r²SCAN ΔSCF predicts that an In atom (with a share of the trapped electrons; neighbours O at 2.15, 2.16, 2.21, 2.34 and 2.50 Å; nearest metal In at 3.04 Å; 3.4 Å from the defect) at an O vacancy holding one H (charge -1; as H on metal; the missing O was bonded to 1 In, 1 Ga and 1 Zn; nearest metals Ga at 1.8 Å, Zn at 2.1 Å, In at 2.3 Å, Zn at 2.9 Å and Zn at 3.2 Å) in amorphous InGaZnO4 of low density (5.24 g/cm³) (remark: not checked against measurements; a learned potential made the glass; it may ionize in a larger cell; metals trap two of the electrons, and in HSE06 such forms are almost never as stable as charge +1; without the cell's charged background, about 0.2 eV higher per unit of positive charge) has a XPS chemical shift ΔEb of the In 3d level relative to its mean in the defect-free film of -0.51 eV.

LAK on r²SCAN geometries gives Al-doped 3C-SiC (F-43m) with 6.25% of the C sites substituted (3.0×10²¹ cm⁻³) (neutral dopants on a regular lattice, r2SCAN cell of the dopant-free crystal, SOC off) (remark: not checked against measurements; its carriers are neither clearly free nor bound; the conduction band edge is ill-defined) a doping-induced shift of the lowest level of the split conduction band edge (minority spin) of -0.407 eV, a spectral wt. (lowest CB-edge sublevel, minority spin) of 27 %, a doping-induced energy shift of the second-lowest CBM sublevel, minority spin of 0.155 eV and a spectral weight of the second-lowest CBM-derived level (minority spin) of 66 %.

DFT (PBEsol) gives cubic rocksalt (B1) AlN with 20.8% boron substitution on the cation sublattice (fully relaxed, single Al₃₈B₁₀N₄₈ SQS) (remark: the same calculation in r2SCAN+rVV10 missed its lab check) an energy relative to the wurtzite phase of 398.6 meV per formula unit.

optB88-vdW//rev-vdW-DF2 gives the elementary step *Ti(NH₃)Br → *Ti(HBr)(NH₂) on the N/Ti-terminated (100) surface of TiN (remark: this method puts whole depositions too far uphill) a ΔE of reaction with adsorbates at infinite separation of 1.46 eV.

RPBE//r²SCAN+rVV10 gives the reaction H(g) + H* → H2(g) (abstraction by a radical) at a surface Si atom on hydrogen-covered 4H-SiC(0001) (periodic surface cell, 0.98 nm²) (remark: not checked against measurements) an E_ads of the unreacted molecule (negative = bound) of 0.07 eV, a reaction energy with both reactants and products at infinite separation of -0.87 eV, a reaction energy to the adsorbed product state, referenced to the separated reactants, before desorption of -0.87 eV and a product desorption energy of 0.00 eV.

r²SCAN+rVV10 predicts that a top Sr atom (originally bonded to 7 F) carrying 2 acac (the surface has 2 F fewer) on (111) facet of SrF₂ (1.29 nm^2 surface supercell) (remark: crowded by its periodic images) has an atoms-in-molecules (AIM) Bader charge of Sr of 1.72 e, a combined Bader charge of the ligands of -1.72 e, a Δz of the Sr atom (positive outward) of 0.03 Å, a shortest strontium–surface bond length of 2.35 Å and a number of surface bonds retained by the Sr atom of 6.

RPBE + Boltzmann transport with electron-phonon scattering gives Li2AuGa (space group F-43m) (remark: the same calculation in r2SCAN missed its lab check) an intrinsic (phonon-limited) resistivity ρ at 295 K of 10.8 μΩ·cm and an electron mean free path λ at 295 K, from the ρλ product and the phonon-limited resistivity of 8.82 nm.

r²SCAN + a Boltzmann size-effect model gives fluorite-type CoSi₂ (no grain boundaries, completely diffuse surface scattering, orientation average) (remark: not checked against measurements; its bulk resistivity comes from a calculation that missed its lab check) a square-wire resistivity at 295 K and 5 nm linewidth of 27.1 μΩ·cm, a square-wire resistivity at 295 K and 10 nm linewidth of 17.8 μΩ·cm, a square-wire resistivity at 295 K and 20 nm linewidth of 13.1 μΩ·cm and a square-wire resistivity at 295 K and 50 nm linewidth of 10.4 μΩ·cm.

r²SCAN+rVV10 gives P42/nmc tetragonal ZrO₂ containing 18.8% tin on the metal sites (fully relaxed, single Zr₂₆Sn₆O₆₄ SQS) a mean net Bader charge of Sn of 2.59 e, a mean net Bader charge of Zr of 2.70 e and a mean net Bader charge of O of -1.34 e.

LAK on r²SCAN geometries predicts that a Ga atom (bonded to 6 O; 3.53 Å from the defect) at interstitial H (charge -1; as H on metal; nearest metals Zn at 1.7 Å, Ga at 1.8 Å, In at 2.6 Å, Ga at 3.2 Å and Zn at 3.2 Å) in amorphous multicomponent oxide with In, Ga and Zn cations in a mole ratio of 3:1:2 (remark: such values missed their lab check; a learned potential made the glass; usually not the lowest form at this charge; the sign means little, as η is near 1) has a ⁷¹Ga NMR quadrupolar coupling parameter C_Q of 7.1 MHz.

PBEsol (partly with r²SCAN force constants) + T-matrix and Boltzmann transport predicts that a Ca-on-Mg substitution in MgO (uncharged defects, concentration 1×10^20 cm^-3) (remark: the same calculation in r2SCAN missed its lab check) has a κL at 200 K of 74.4 W/(m K), a κL at 400 K of 35.4 W/(m K) and a κL at 600 K of 22.5 W/(m K).

rev-vdW-DF2 gives Ru(101̄1) with adsorbed CH₂NH₂ (remark: this method missed its lab check) a formation energy taking CH₄(g), NH₃(g) and H₂(g) as reference states of -0.11 eV.